| crystal | space group | case | theory | theoretical energy gap [eV] |
|---|---|---|---|---|
| Ta2HfC3 | Immm | in the unit cell of Ta2TiC3 | PBEsol | 0.00 |
| GaAlN2 | R-3m | [0001]–[1-100] shear strain: +3% | DD-r2SCANH | 3.99 |
| ZrNbV4 | F-43m | +0.5% strain applied along the [111] axis | rVV10 | 0.00 |
| BaCuBSe3 | C2/m | at 6 GPa | DD-r2SCANH | 1.53 |